Computed values

PBEsol on HSE06 geometries predicts that a Ca–vacancy defect pair (Ca_Ga–V_Ga) in monoclinic Ga₂O₃ (charge state -1, total spin 1/2, Ga sites with CN = 4 (avg. Ga–O 1.84 Å) and CN = 6 (avg. 2.00 Å), point group ≈ C1) has a net spin on all the Ca atoms of 0.00 electrons, a net spin on all the Ga atoms of 0.01 electrons and a net spin on all the O atoms of 0.99 electrons.